1. monoclinic Gd2Cl3 (gadolinium sesquichloride) [C2/m]: r2SCAN+rVV10 electron effective mass along the b axis 1.5 m₀, electron effective mass at 8° from the c axis 22 m₀
2. tetragonal Na5Y4Si4O16F [I-4]: DFT (r2SCAN) effective mass of electrons in the (001) plane 0.53 m₀, effective electron mass in the c direction 0.57 m₀
3. monoclinic HoWO4Cl [C2/m]: DFT (r2SCAN) electron effective mass in a direction tilted 24 degrees from the a axis 1.1 m₀, electron effective mass along the b axis 1.3 m₀, m_e* (24° from c*) 2.0 m₀
4. Sr3Ti2VO9 [C2/m]: r2SCAN+U effective mass m_n* for electrons 2° away from [101] 0.55 m₀, electron effective mass perpendicular to that direction 1.2 m₀